Computed values

With DFT-r2SCAN, we obtain for an O atom (bonded to 3 Ga; 2.81 Å from the defect) at interstitial H (charge -1; as H on metal; nearest metals Ga at 1.6 Å, Ga at 2.9 Å, Ga at 3.1 Å, In at 3.2 Å and In at 3.2 Å) in a-InGaZnO (In:Ga:Zn = 1:4:1) (remark: such values missed their lab check; a learned potential made the glass; usually not the lowest form at this charge; includes a lasting rearrangement of the glass; the sign means little, as η is near 1) a ¹⁷O quadrupole coupling constant (C_Q) of 5.03 MHz and an EFG tensor asymmetry of 0.98.
Calculations on an O atom (neighbours Ga at 1.85 Å (which has 3 O), Ga at 1.93 Å (4 O), Zn at 2.02 Å (4 O), Zn at 2.49 Å (5 O); 2.69 Å from the defect) at an O vacancy holding one H (charge +1; as H on metal; the missing O was bonded to 1 In, 1 Ga and 2 Zn; nearest metals Ga at 1.7 Å, In at 2.2 Å, Zn at 2.9 Å, Zn at 3.0 Å and Zn at 3.0 Å) in a-InGaZnO (In:Ga:Zn = 3:1:2) with LAK on r2SCAN geometries (remark: such values missed their lab check; a learned potential made the glass; includes a lasting rearrangement of the glass) yield a ¹⁷O quadrupole coupling constant (C_Q) of 4.22 MHz and an EFG tensor asymmetry of 0.24.
Calculations on an O atom (bonded to 3 Ga; 2.42 Å from the defect) (the lower in coupling of 2 such) at an O vacancy holding one H (charge -1; as H on metal; the missing O was bonded to 3 Ga; nearest metals Ga at 1.3 Å, Ga at 1.8 Å, Ga at 2.5 Å, Ga at 3.0 Å and Ga at 3.1 Å) in amorphous Ga2O3 with DFT-r2SCAN (remark: such values missed their lab check; a learned potential made the glass; metals trap two of the electrons, and in HSE06 such forms are almost never as stable as charge +1) yield a ¹⁷O quadrupole coupling constant (C_Q) of 3.82 MHz and an EFG tensor asymmetry of 0.61.
With DFT-r2SCAN, we obtain for an O atom (bonded to 2 In and 1 Zn; 3.03 Å from the defect) at an O vacancy holding one H (charge -1; as H on metal; the missing O was bonded to 4 In; nearest metals In at 1.9 Å, In at 2.4 Å, In at 2.7 Å, In at 2.9 Å and In at 3.5 Å) in a-InGaZnO (In:Ga:Zn = 2:1:1) (remark: such values missed their lab check; a learned potential made the glass; it may ionize in a larger cell; metals trap two of the electrons, and in HSE06 such forms are almost never as stable as charge +1) a ¹⁷O quadrupole coupling constant (C_Q) of 4.67 MHz and an EFG tensor asymmetry of 0.27.
Calculations on an O atom (bonded to 1 Ga and 3 Zn; 3.21 Å from the defect) at an O vacancy holding two H (charge 0; as two H on metals; the missing O was bonded to 3 In and 1 Zn; nearest metals Zn at 1.9 Å, In at 2.2 Å, In at 2.2 Å, In at 2.3 Å and Ga at 3.1 Å) in amorphous InGaZnO4 generated with a cooling rate of 3 K/ps with LAK on r2SCAN geometries (remark: such values missed their lab check; a learned potential made the glass; the sign means little, as η is near 1) yield a ¹⁷O quadrupole coupling constant (C_Q) of 1.83 MHz.
Calculations on an O atom (bonded to 3 In at 2.10 to 2.19 Å) in amorphous In2O3 (defect-free, quenched sample 4) with HSE06 on r2SCAN geometries (remark: such values missed their lab check; a learned potential made the glass) yield a ¹⁷O quadrupole coupling constant (C_Q) of 4.90 MHz.
With DFT-r2SCAN, we obtain for an O atom (bonded to 2 Ga and 1 Zn at 1.88 to 1.93 Å) in amorphous In-Ga-Zn oxide (In:Ga:Zn = 1:3:2) (defect-free, quenched sample 1) (remark: such values missed their lab check; a learned potential made the glass) a ¹⁷O quadrupole coupling constant (C_Q) of 6.00 MHz and an EFG tensor asymmetry of 0.35.
Calculations on an O atom (bonded to 4 Zn; 2.70 Å from the defect) at an O vacancy holding two H (charge +2; as one H on metal and a hydroxyl; the missing O was bonded to 1 Ga and 3 Zn; nearest metals Ga at 1.9 Å, Zn at 1.9 Å, Zn at 2.1 Å, Zn at 2.8 Å and Zn at 3.3 Å) in amorphous gallium-zinc oxide (1:2 Ga:Zn) with LAK on r2SCAN geometries (remark: such values missed their lab check; a learned potential made the glass) yield a ¹⁷O quadrupole coupling constant (C_Q) of 3.35 MHz.
Calculations on an O atom (bonded to 2 In and 2 Zn at 1.94 to 2.25 Å) in amorphous In-Ga-Zn oxide (In:Ga:Zn = 2:1:2) (defect-free, quenched sample 2) with DFT-r2SCAN (remark: such values missed their lab check; a learned potential made the glass) yield a ¹⁷O quadrupole coupling constant (C_Q) of 1.91 MHz and an EFG tensor asymmetry of 0.76.
Calculations on an O atom (bonded to 3 In and 1 Ga; to 2 In and 1 Ga without the defect; 3.95 Å from the defect) at an O vacancy holding one H (charge -1; as H on metal; the missing O was bonded to 2 In and 2 Zn; nearest metals Zn at 2.0 Å, In at 2.3 Å, In at 2.4 Å, Ga at 2.5 Å and Zn at 2.6 Å) in amorphous In-Ga-Zn oxide (In:Ga:Zn = 3:1:1) with DFT-r2SCAN (remark: such values missed their lab check; a learned potential made the glass; it may ionize in a larger cell; metals trap two of the electrons, and in HSE06 such forms are almost never as stable as charge +1; the sign means little, as η is near 1) yield a ¹⁷O quadrupole coupling constant (C_Q) of 3.53 MHz and an EFG tensor asymmetry of 0.91.
Calculations on an O atom (bonded to 1 In and 2 Ga at 1.82 to 2.30 Å) in a-InGaZnO (In:Ga:Zn = 2:2:1) (defect-free, quenched sample 1) with HSE06 on r2SCAN geometries (remark: such values missed their lab check; a learned potential made the glass) yield a ¹⁷O quadrupole coupling constant (C_Q) of 5.25 MHz.
Calculations on an O atom (of a hydroxyl; neighbours In at 2.14 Å (which has 6 O), In at 2.19 Å (6 O), In at 2.39 Å (6 O); H at 0.989 Å; 0.99 Å from the defect) at an O vacancy holding two H (charge +2; as one H on metal and a hydroxyl; the missing O was bonded to 4 In; nearest metals In at 2.0 Å, In at 2.1 Å, In at 2.4 Å, In at 2.6 Å and In at 3.5 Å) in amorphous indium-zinc oxide (1:1 In:Zn) with DFT-r2SCAN (remark: such values missed their lab check; a learned potential made the glass) yield a ¹⁷O quadrupole coupling constant (C_Q) of -4.78 MHz and an EFG tensor asymmetry of 0.64.
Calculations on an O atom (bonded to 1 In and 3 Zn; 3.47 Å from the defect) at an O vacancy holding one H (charge +1; as H on metal; the missing O was bonded to 1 In and 3 Zn; nearest metals Zn at 1.9 Å, Zn at 1.9 Å, Zn at 2.5 Å, In at 2.7 Å and In at 3.3 Å) in amorphous indium-zinc oxide (1:3 In:Zn) with LAK on r2SCAN geometries (remark: such values missed their lab check; a learned potential made the glass; the structure isn't a minimum in HSE06) yield a ¹⁷O quadrupole coupling constant (C_Q) of -1.63 MHz.
Calculations on an O atom (bonded to 2 In, 1 Ga and 1 Zn; 2.93 Å from the defect) at an O vacancy holding one H (charge -1; as H on metal; the missing O was bonded to 1 In, 1 Ga and 2 Zn; nearest metals Zn at 2.1 Å, In at 2.3 Å, Zn at 2.3 Å, Ga at 2.5 Å and Ga at 3.4 Å) in a-InGaZnO (In:Ga:Zn = 1:1:2) with DFT-r2SCAN (remark: such values missed their lab check; a learned potential made the glass; metals trap two of the electrons, and in HSE06 such forms are almost never as stable as charge +1; includes a lasting rearrangement of the glass) yield a ¹⁷O quadrupole coupling constant (C_Q) of -3.87 MHz and an EFG tensor asymmetry of 0.36.
With HSE06 on r2SCAN geometries, we obtain for an O atom (bonded to 1 In, 1 Ga and 1 Zn; 3.51 Å from the defect) at interstitial H (charge -1; as a hydroxyl; nearest metals Zn at 2.3 Å, Zn at 2.6 Å, Zn at 2.6 Å, In at 2.7 Å and Ga at 3.0 Å) in a-InGaZnO (In:Ga:Zn = 5:1:3) (remark: such values missed their lab check; a learned potential made the glass; it may ionize in a larger cell; metals trap two of the electrons, and in HSE06 such forms are almost never as stable as charge +1) a ¹⁷O quadrupole coupling constant (C_Q) of 5.52 MHz.
Calculations on an O atom (bonded to 1 In, 1 Ga and 2 Zn; to 1 In, 1 Ga and 1 Zn without the defect; 3.67 Å from the defect) at an O vacancy holding two H (charge 0; as two H on metals; the missing O was bonded to 2 In, 1 Ga and 1 Zn; nearest metals In at 1.8 Å, Ga at 2.1 Å, Zn at 2.4 Å, In at 2.4 Å and In at 3.4 Å) in a-InGaZnO (In:Ga:Zn = 2:3:1) with LAK on r2SCAN geometries (remark: such values missed their lab check; a learned potential made the glass) yield a ¹⁷O quadrupole coupling constant (C_Q) of -4.20 MHz.